First-principles data

1. reduced-density amorphous InGaZnO$_4$ (ρ = 5.53 g cm⁻³), O atom (neighbours Ga at 1.82 Å (which has 4 O), Zn at 1.95 Å (4 O), Ga at 1.96 Å (3 O); 3.04 Å from the defect) at an O vacancy (charge 0; the missing O was bonded to 1 In and 2 Ga; nearest metals Ga at 1.5 Å, In at 1.7 Å, Ga at 2.5 Å, Zn at 3.3 Å and In at 3.4 Å): r²SCAN ΔSCF (remark: not checked against measurements; a learned potential made the glass) core-electron binding energy shift ΔCEBE of O 1s from the O mean in the defect-free film -0.14 eV
2. dried a-SiO$_2$ with strained, exposed Si atoms and 1.4 free OH groups per nm², O atom (bonded to Mo) of intact adsorbed MoOCl4, coverage 0.69 per nm²: HSE06 ΔSCF on r²SCAN+rVV10 geometries (remark: not checked against measurements; one small patch, and a learned potential made the glass; the surface is metastable, as it has a lower form; at best metastable, as a reacted form is lower; less sure, as electrons probably drifted into a level that the hole pulls down) ΔE$_B$(O 1s) relative to Mo-bonded O in MoOCl$_4$ gas -0.44 eV